When cleavage fracture on (001) planes in GeNi in #62 (MnP-type structure, axes b < a < c, cut between atomic planes 1.00 Å apart, with Ge outermost on both sides) is calculated with r2SCAN meta-GGA, the normal traction T_n at rigid opening δ = 1.4 Å is 12.4 GPa, the normal traction T_n at rigid opening δ = 1.9 Å is 6.39 GPa, the normal traction T_n at rigid opening δ = 2.6 Å is 2.53 GPa and the normal traction T_n at rigid opening δ = 3.6 Å is 0.64 GPa. We ran r2SCAN + harmonic transition-state theory on He migration by the interstitial mechanism in W in Pm-3n (under 1 bar of He, as if the solution stayed dilute and no compound formed) (remark: not checked against measurements; rough, as the barrier is comparable to kT) and found that its log10 permeability in atoms/(m·s) at 100 °C is -63.5, its log10 permeability in atoms/(m·s) at 400 °C is -28.0 and its log10 permeability in atoms/(m·s) at 800 °C is -11.6. We ran HSE06 hybrid DFT on an added Sb atom (bonded to 1 O at 2.02 Å, 1 Si at 2.56 Å and 1 Ge at 2.58 Å; 0.3 Å into the Si0.75Ge0.25 from the Si0.75Ge0.25/SiO2 interface at the channel's upper face) at a Si dangling bond (backed by one Ge, one O and one Si) with Sb in place of the Si (charge 0; 0.3 Å into the Si0.75Ge0.25 from the Si0.75Ge0.25/SiO2 interface at the channel's upper face) in a stack of HfO₂/SiO₂ dielectric stack on the (001) surface of Si₀.₇₅Ge₀.₂₅ constrained in plane to the Si lattice constant (remark: one small model of the interface; the alloy is an ordered stand-in) and found that its antimony partial atomic charge (IAO scheme, ground state) is 0.63 e. We ran r2SCAN+rVV10 on rescaled rev-vdW-DF2 geometries on substitutional P at a site 0.3 Å below the Ru(101̄1) surface (remark: the same calculation in rev-vdW-DF2 missed its lab check on pure metals) and found that its ΔE for host + PH₃(g) → host with P in place of one Ru + 3/2 H₂(g) + Ru(s) is -1.68 eV and its energy change on moving the impurity to this site from an equivalent site 4.4 Å below the surface is -2.03 eV. We ran optB88-vdW on rev-vdW-DF2 geometries on an ordered monolayer of the alcohol C10H5F17O (R-OH → RO* + ½ H2, R = 1H,1H,2H,2H-perfluorodecyl) on bare Pt(111) substrate (2.5 molecules per nm², 1 per cell) (remark: not checked against measurements) and found that its average reaction energy per adsorbate (uncoated surface and gas as reference, negative = favourable) is -0.71 eV. When a Ga atom (with a share of the trapped electrons; neighbours O at 1.87, 1.92 and 1.94 Å; nearest metal Ga at 2.46 Å; 4.96 Å from the defect) at interstitial H (charge -1; as a hydroxyl; nearest metals Zn at 2.4 Å, Zn at 2.5 Å, Ga at 2.6 Å, Ga at 2.8 Å and Zn at 3.0 Å) in amorphous Ga-Zn oxide (Ga:Zn = 1:1) is calculated with HSE06 ΔSCF on r2SCAN geometries (remark: not checked against measurements; a learned potential made the glass; metals trap two of the electrons; includes a lasting rearrangement of the glass; without the cell's charged background, about 0.2 eV higher per unit of positive charge), the Ga 2p binding energy relative to the average for gallium in the defect-free film is -0.55 eV. When one H2O molecule in amorphous phase of SnO₂ (at one cell's lowest site, centred 2.27 Å from the nearest atom of the undisturbed glass, closest contact H to O 1.40 Å) is calculated with r2SCAN+rVV10 (remark: not checked against measurements; a learned potential made the glass; for the intact gas, which may also react with the glass), the E(host + dissolved gas) − E(host) − E(free gas) is -0.71 eV and the change in zero-point energy on dissolution is 0.11 eV. We ran G0W0@ωB97X-D3(BJ)//ωB97X-D3(BJ) on gaseous Y(SiH3)3 (name: tris(silyl)yttrium) (remark: not checked against measurements) and found that its BE of occupied level 1 (levels counted from the highest, degeneracies grouped) is 8.7 eV, its BE of occupied level 2 (levels counted from the highest, degeneracies grouped) is 9.8 eV, its BE of occupied level 3 (levels counted from the highest, degeneracies grouped) is 12.0 eV, its BE of occupied level 4 (levels counted from the highest, degeneracies grouped) is 17.1 eV, its BE of occupied level 5 (levels counted from the highest, degeneracies grouped) is 33.5 eV and its BE of occupied level 6 (levels counted from the highest, degeneracies grouped) is 34.3 eV. When layered hexagonal (held flat) GaN with Zn on 16.7% of the cation sites and Si on 16.7% of the cation sites (clamped to the wurtzite phase's (0001) plane at -2% biaxial strain, one quasi-random Ga32Zn8Si8N48 cell) is calculated with GGA-PBEsol (remark: not checked against measurements), the a is 3.090 Å and the unit-cell dimension along the c axis is 5.405 Å. We ran r2SCAN meta-GGA on an ordered alloy formed by replacing 1 out of every 8 Ga atoms with B in AsGa in #216 (neutral Ga7BAs8 cell of symmetry F-43m, in tension along [111], other stresses relaxed) (remark: the structure may change to another form before the highest stress) and found that its separation of the boron–arsenic neighbours most extended by the load at 12.5% applied tensile strain is 3.267 Å, its separation of the boron–arsenic neighbours most extended by the load at 13.8% applied tensile strain is 3.385 Å, its separation of the boron–arsenic neighbours most extended by the load at 15% applied tensile strain is 3.465 Å, its separation of the boron–arsenic neighbours most extended by the load at 17.5% applied tensile strain is 3.636 Å and its separation of the boron–arsenic neighbours most extended by the load at 20% applied tensile strain is 3.794 Å. We ran optB86b-vdW on r2SCAN geometries on Cd substituting for Ti in Si₃Ti₅ in #193 (the lowest of the inequivalent sites, rich limits set by the pure elements or spontaneous vacancies, ignoring other compounds) (remark: not checked against measurements) and found that its dissolution energy of Cd from bulk Cd (Ti-rich) is 1.85 eV and its dissolution energy of Cd from bulk Cd (Si-rich) is 0.61 eV. When an H atom (neighbours Zn at 1.62 Å (which has 3 O), Zn at 1.66 Å (3 O), In at 2.37 Å (4 O); nearest O at 2.86 and 2.90 Å) at an O vacancy holding one H (charge -1; as H on metal; the missing O was bonded to 1 In, 1 Ga and 2 Zn; nearest metals In at 2.0 Å, Zn at 2.0 Å, Zn at 2.1 Å, Ga at 2.2 Å and Zn at 3.4 Å) in amorphous multicomponent oxide with In, Ga and Zn cations in a mole ratio of 1:1:2 is calculated with LAK on r2SCAN geometries (remark: such values missed their lab check, which had only other elements; a learned potential made the glass; metals trap two of the electrons, and in HSE06 such forms are almost never as stable as charge +1; the sign means little, as η is near 1), the ²H QCC (C_Q) is 0.056 MHz and the electric field gradient asymmetry parameter is 0.97. We ran PBEsol on r2SCAN+rVV10 geometries on a parallel-plate capacitor of wurtzite-type Al₀.₆₇Sc₀.₃₃N(0001) with both Rh(111) plates grounded (8 cation planes thick, ordered alloy with zigzag chains of the rarer cation, fcc Rh strained to fit the film, abrupt single-domain model, polarized from bottom to top, with one N moved from the film's outermost layer into the electrode at the bottom interface, one per 83 Å², neutral cell) (remark: not checked against measurements) and found that its film-to-electrode N transfer energy ΔE is 2.20 eV. We ran r2SCAN meta-GGA on a Zn atom (bonded to 4 O; 3.71 Å from the defect) at an O vacancy (charge +2; the missing O was bonded to 1 Ga and 3 Zn; nearest metals Zn at 2.3 Å, Zn at 2.5 Å, Zn at 2.6 Å, Ga at 2.8 Å and Zn at 3.2 Å) in amorphous multicomponent oxide with In, Ga and Zn cations in a mole ratio of 1:3:6 (remark: such values missed their lab check; a learned potential made the glass; includes a lasting rearrangement of the glass) and found that its ⁶⁷Zn quadrupole coupling constant (C_Q) is -17.4 MHz and its electric field gradient asymmetry parameter is 0.67. When an O atom (neighbours Ga at 1.82 Å (which has 4 O), Ga at 1.94 Å (5 O), In at 2.16 Å (6 O)) in amorphous In-Ga-O with In:Ga = 2:1 (defect-free, quenched sample 5) is calculated with LAK ΔSCF on r2SCAN geometries (remark: not checked against measurements; a learned potential made the glass), the O 1s binding energy relative to the average for oxygen in the defect-free film is -0.27 eV. When an ordered monolayer of the alcohol C8H18O (R-OH → RO* + H*, R = octyl, H* on a surface anion) on bare AlN(10-10) is calculated with r2SCAN+rVV10 on rev-vdW-DF2 geometries (remark: not checked against measurements; a small difference, which magnifies errors), the reaction energy per additional molecule as coverage goes from 2.59 to 3.24 nm⁻² (negative if favourable) is -3.9 eV and the reaction energy per additional molecule as coverage goes from 3.24 to 4.32 nm⁻² (negative if favourable) is -3.9 eV. We ran HSE06 on r2SCAN geometries on ZnO (space group P63mc) doped with 2.6×10²¹ cm⁻³ Bi (6.25% of the Zn sublattice) (periodic array of neutral dopants, at the undoped r2SCAN lattice, no spin-orbit coupling) (remark: this method missed its lab check; the Fermi level is uncertain) and found that its Fermi level position above the VBM is 4.003 eV and its blue shift of the absorption edge is 1.728 eV. When a surface O atom (bonded to 2 Ta, and to Hf of the adsorbate; 1.9 Å below the adsorbate-free surface's top heavy atom) beside the adsorbed product of the step O-H* + O-Hf(NMe2)3* → (O)2Hf(NMe2)2* + HNMe2 (earlier: Hf(NMe2)4 binds at O-H and loses NMe2 as HNMe2) on a-Ta₂O₅ with OH coverage of 4.7 nm⁻² (coverage 0.79 per nm²) is calculated with r2SCAN on r2SCAN+rVV10 geometries (remark: one small patch, and a learned potential made the glass; the surface is metastable, as it has a lower form; the product may have lower forms), the Bader effective charge of oxygen in the ground state is -1.27 e and the Bader charge on O in the core-hole state, including the charge of the hole is -0.78 e. We ran r2SCAN ΔSCF on HSE06 geometries on a C atom (bonded to 1 H at 1.11 Å and 3 Si at 1.92 to 1.93 Å; bonded to the added H; 2.3 Å into the 4H-SiC from the interface) at interstitial H (charge +1; 3.3 Å into the 4H-SiC from the interface) in a stack of nitrided SiO₂/4H-SiC(112̄0) (remark: atoms' shifts narrowly missed their lab check; one small model of the interface) and found that its change in the same atom's C 1s binding energy on introducing the defect is 1.67 eV. When the encounter complex for gas-phase conversion of NiCl₂ and Al(C₂H₅)₃ into Ni(C₂H₅)Cl and Al(C₂H₅)₂Cl by ligand exchange (triplet) is calculated with PBE0-D3(BJ)//ωB97X-D3(BJ) (remark: not checked against measurements), the ΔH(298 K) relative to separated reactants is -39.4 kJ/mol. When the band of the O-H stretch of weakly hydrogen-bonded OH bonded to three La (the higher in wavenumber of 2 such; 2 modes per cell) at the reacting site after the step O-H* + HfCl4 → O-HfCl3* + HCl on hydroxyl-covered (0001) facet of hexagonal-phase La₂O₃ (10.0 OH/nm²) (1.2 nm² cell) is calculated with r2SCAN+rVV10 (remark: such values missed their lab check in r2SCAN+rVV10; one of several forms of this termination; the product may have lower forms; rough for a hydrogen-bonded group), the anharmonic wavenumber ν̃_anh (Morse approximation) is 3574 cm⁻¹. We ran HSE06 hybrid DFT on Nb substituting for Zr neighboring Sr substituting for Zr in monoclinic O₂Zr in #14 (charge 0, spin 1/2, about C1 symmetry, nucleus: O with 2 Zr at 2.04 to 2.10 Å, 1 O at 2.09 Å and 1 Sr at 2.38 Å, with the most spin) (remark: this charge is never the stable one) and found that its ¹⁷O HFC principal value A_ii (lowest in magnitude) is 30.6 MHz, its ¹⁷O A-tensor eigenvalue of intermediate magnitude is 32.5 MHz, its principal component of A(¹⁷O) with the largest absolute value is -231 MHz and its core spin-polarisation contribution to A_iso(¹⁷O) is 75.5 MHz. When a P interstitial in α-Al₂O₃ is calculated with r2SCAN with HSE06 band edges (remark: a lower state may be missing; the guest may have taken a host atom's site), the q_min (lowest stable charge state) is -3 e. We ran HSE06 hybrid DFT on F_O in a-In₂O₃ (at an O site originally bonded to In at 2.12 Å, In at 2.15 Å, In at 2.17 Å, In at 2.47 Å) (remark: a learned potential made the glass; not checked against measurements; one site in one model; includes a lasting rearrangement of the glass) and found that its Fermi level, counted upwards from the conduction band minimum, at which the ion takes two electrons and parts into a neutral O vacancy and a distant ion (charge +1) is 0.82 eV. When wurtzite-structure ZnS with 50% of its cation sites occupied by Cd (stress-free, one quasi-random Zn24Cd24S48 cell, single domain) is calculated with GGA-PBEsol (remark: not checked against measurements), the piezoelectric stress coefficient e33 is 0.32 C m⁻², the piezoelectric stress coefficient e31 is -0.20 C m⁻², the piezoelectric stress coefficient e15 is -0.15 C m⁻² and the thin-film piezoelectric stress constant e31,f (clamped) is -0.33 C m⁻². When the reaction SiHCl3* → SiCl3* + H* on Si-terminated tetragonal MoSi2(112) precovered with 16.9 Si per nm² (1.24 nm² cell) is calculated with harmonic transition-state theory on rev-vdW-DF2 (remark: this method missed its lab check on clean surfaces' barriers; the surface itself rearranges; the layer rearranges into a lower form than its reference; the layer has a lower arrangement that the search missed; counts from the reactant's rearranged layer; may be too fast, as any rise to the separated fragments isn't counted), the decadic logarithm of the forward rate coefficient in s⁻¹ at 200 °C is 9.2, the decadic logarithm of the forward rate coefficient in s⁻¹ at 300 °C is 9.8 and the decadic logarithm of the forward rate coefficient in s⁻¹ at 400 °C is 10.2. We ran HSE06 on r2SCAN geometries on an O atom (bonded to 4 Ga; 3.18 Å from the defect) at an O vacancy (charge 0; the missing O was bonded to 3 Ga and 1 Zn; nearest metals Ga at 1.6 Å, Ga at 1.8 Å, Ga at 2.1 Å, Zn at 2.7 Å and Ga at 3.5 Å) in amorphous Ga-Zn oxide (Ga:Zn = 5:1) (remark: such values missed their lab check; a learned potential made the glass) and found that its ¹⁷O quadrupolar coupling constant C_Q is 1.11 MHz. When the band of the O-H stretch of weakly hydrogen-bonded OH bonded to Si (one mode per cell) at the reacting site before the step La-O-H* + Hf(NMe2)4 → La-O-Hf(NMe2)3* + HNMe2 (earlier: LaCp3 binds at O-H and loses Cp as CpH, then H2O replaces the grafted group's Cp with OH, releasing CpH (twice)) on OH-terminated α-cristobalite SiO₂(101) with 4.9 single Si-OH groups per nm² (1.6 nm² cell) is calculated with r2SCAN+rVV10 (remark: not checked against measurements; other bonds also changed, which the equation doesn't show), the infrared intensity I_⊥ (per cell, field perpendicular to the surface plane) is 14 km/mol. We ran TASK on Ga vacancy near the interface of coherently strained Al₀.₅Ga₀.₅N on GaN(0001) (6.2 Å into the GaN from interface 1, the Ga face, (0001), of GaN against Al0.5Ga0.5N, at a site bonded to 4 N) (remark: one site in one model; shallow levels aren't counted; the defect moves or rebonds away from this site) and found that its stable charge state q at E_F = E_V (GaN) is 3 e and its equilibrium charge state with E_F at the conduction band edge of GaN is -3 e. We ran r2SCAN ΔSCF on r2SCAN+rVV10 geometries on a surface Cu atom (bonded to 9 Cu, and to C of the adsorbate; level with the adsorbate-free surface's top heavy atom) beside intact adsorbed dicobalt hexacarbonyl tert-butylacetylene on adsorbate-free Cu(111) (coverage 0.67 per nm²) (remark: its lab check passed, but had no case like this; partly dissociated, with a bond stretched by over 18%) and found that its binding energy of the Cu 2p3/2 photoemission line (zero at the Fermi level, calibrated using one measured line) is 932.71 eV, its Cu 2p3/2 relative binding energy (substrate line set to zero) is -0.09 eV, its Cu 2p3/2 core-level shift excluding final-state screening, relative to the same line of the substrate is -0.18 eV and its final-state contribution to the Cu 2p3/2 core-level shift relative to the substrate peak is 0.09 eV. When an O atom (bonded to 2 In and 1 Ga; 3.39 Å from the defect) at interstitial H (charge +1; as a hydroxyl; nearest metals Zn at 2.3 Å, Ga at 2.6 Å, Ga at 2.7 Å, In at 2.9 Å and Zn at 2.9 Å) in amorphous multicomponent oxide with In, Ga and Zn cations in a mole ratio of 1:1:4 is calculated with HSE06 on r2SCAN geometries (remark: such values missed their lab check; a learned potential made the glass), the ¹⁷O quadrupolar coupling constant C_Q is 4.50 MHz. When an H atom (neighbours Zn at 1.62 Å (which has 3 O), Zn at 1.80 Å (4 O); nearest O at 2.51 and 2.73 Å) at interstitial H (charge -1; as H on metal; nearest metals Zn at 1.6 Å, Zn at 1.8 Å, Zn at 3.0 Å, Zn at 3.0 Å and Zn at 3.2 Å) in amorphous Ga-Zn-O with Ga:Zn = 1:5 is calculated with LAK on r2SCAN geometries (remark: such values missed their lab check, which had only other elements; a learned potential made the glass; usually not the lowest form at this charge), the ²H QCC (C_Q) is 0.063 MHz and the electric field gradient asymmetry parameter is 0.32.